Formula & Case & Theory & Remark & A_iso(⁷⁵As) [MHz] & Axial component T of the As-75 hyperfine tensor (A∥ = a_iso + 2T) [MHz] \\
\hline
GaAs & Zr_{Ga} defect, charge 0, spin 1/2, about D2 symmetry, nucleus: As with 3 Ga at 2.44 to 2.45 Å and 1 Zr at 2.61 Å, 2.61 Å from the atom with the most spin, mean of 4 alike & HSE06 & the isotropic part lacks core polarization; in a test radical the isotropic part was over 25% off the all-electron value & -44.7 & -2.53 \\